Computed values

α-quartz SiO2(0001) with 9.7 geminal silanols per nm², etch step (*O)2Si(OH)2 + HF(g) → (*O)2SiF(OH) + H2O(g) (HF replacing OH, with a neighbouring group of the surface as the proton's relay), 1.44 nm² cell by RPBE//r²SCAN+rVV10 (remark: not checked against measurements) -> adsorption energy of the unreacted molecule (negative = exothermic) -0.29 eV, E<sub>rxn</sub>, isolated reactants to isolated products -0.20 eV, E(adsorbed products) − E(separated reactants) -0.15 eV, reaction energy of the product desorption step -0.05 eV
CH<sub>2</sub>CHCH<sub>2</sub>-covered Si-terminated CoSi<sub>2</sub>(111), surface cell area 1.12 nm² by rev-vdW-DF2 -> WF at 0.9 per nm² 4.49 eV, mean Bader charge per adsorbate at 0.9 per nm² -0.85 e, WF at 1.8 per nm² 4.04 eV, mean Bader charge per adsorbate at 1.8 per nm² -0.90 e, WF at 2.7 per nm² 3.85 eV, mean Bader charge per adsorbate at 2.7 per nm² -1.06 e